- rhombohedral Br6 Pb1 Pd1 (R-3m): r²SCAN+rVV10 (remark: doubtful) electron effective mass m* 0.15 mₑ
- orthorhombic Br1 Cl2 Li2 Rb1 (Immm), +1.6% uniaxial deformation along [010], cell otherwise fixed: r²SCAN+rVV10 electron effective mass m* 0.40 mₑ
- α-mercury sulfide: rev-vdW-DF2 electron effective mass m* 0.76 mₑ; vs experiment: HgS (sphalerite, F-43m): electron mass = 0.045 m_e
- tetragonal TaF5 (tantalum pentafluoride) (P4/n): HSE06+D3 electron effective mass m* 2.55 mₑ
- monoclinic Ba2Si3O8 (dibarium trisilicate) (P21), biaxially strained by +1.5% in the (001) plane, cell otherwise fixed: TASK electron effective mass m* 0.51 mₑ
- monoclinic Br2 I1 Si1 (C2/m): TASK (remark: doubtful) electron effective mass m* 4.47 mₑ
- orthorhombic Pb2 S1 Se2 Zn1 (Cmc21): DFT-PBEsol electron effective mass m* 0.20 mₑ
- tetragonal Ba1 Ca1 Mn1 O4 (I4mm), uniaxially strained by +1.5% along [001]: r²SCAN+rVV10 (remark: doubtful) electron effective mass m* 0.41 mₑ
- trigonal Cd3 Se5 Te1 Zn3 (P3m1), +1.6% isotropic strain within the (0001) plane: hybrid DFT (HSE06) electron effective mass m* 0.12 mₑ
- monoclinic SnSe (tin selenide) (P21/m): rVV10 (remark: doubtful) electron effective mass m* 0.21 mₑ
- triclinic CH8N4O4S (P-1): vdW-DF2 (remark: doubtful) electron effective mass m* 7.03 mₑ
- trigonal Ca3 Hf1 Mn2 O9 (P-3m1), using the Sr3HfMn2O9 cell parameters: DFT-PBEsol (remark: doubtful) electron effective mass m* 1.07 mₑ
- monoclinic C3H9ClSi (P21/m), at 0.5 GPa: r²SCAN+D3(BJ) electron effective mass m* 0.54 mₑ
- monoclinic Ba1 In4 O8 Sr1 (Pm): DFT (r2SCAN) electron effective mass m* 0.32 mₑ
- CaFeOTe (Cmcm): DFT (r2SCAN) electron effective mass m* 1.37 mₑ
- triclinic C16H2Br2F10N4 (P-1), at 6 GPa: DFT (LDA) (remark: doubtful) electron effective mass m* 3.59 mₑ
- Rb2NbO3F (I4mm): vdW-DF2 (remark: doubtful) electron effective mass m* 0.48 mₑ
- 3R-molybdenum diselenide (R3m), +2% uniaxial deformation along [0001], cell otherwise fixed: r²SCAN+D3(BJ) electron effective mass m* 0.63 mₑ; vs experiment: MoSe2 (P63/mmc): electron mass = 0.8 m_e (monolayer)
- orthorhombic Bi2O2S (bismuth oxysulfide) (Pnnm), +1% isotropic strain within the (100) plane: rSCAN electron effective mass m* 0.22 mₑ
- rhombohedral Ag1 Ca1 I1 Te1 (R-3m): rev-vdW-DF2 electron effective mass m* 0.25 mₑ
- orthorhombic Ag2SiO3 (silver metasilicate) (P212121), uniaxially strained by -1.6% along [010]: DFT-PBEsol electron effective mass m* 0.59 mₑ
- RbAlBiH (R3m): TASK electron effective mass m* 0.12 mₑ
- monoclinic Br4 Cl2 Li1 Rb1 Te1 (C2): DFT (LDA) electron effective mass m* 1.21 mₑ
- monoclinic Cl5 H1 Si2 (P21/c), at 1.5 GPa: TASK (remark: doubtful) electron effective mass m* 2.26 mₑ